## TiSSe, ultrathin sheet
PET-MAD-S 1.6 (machine-learned potential) results
mean in-plane Young's modulus of the sheet: 64.56 N/m

## ZrSSe, ultrathin sheet
PET-OMat-S (machine-learned potential) results
mean in-plane Young's modulus of the sheet: 65.90 N/m

## WS2, ultrathin sheet
PET-MAD-S 1.6 (machine-learned potential) results
mean in-plane Young's modulus of the sheet: 103.1 N/m

## InSe, sheet
PET-OMAD-S (machine-learned potential) results
mean in-plane Young's modulus of the sheet: 44.99 N/m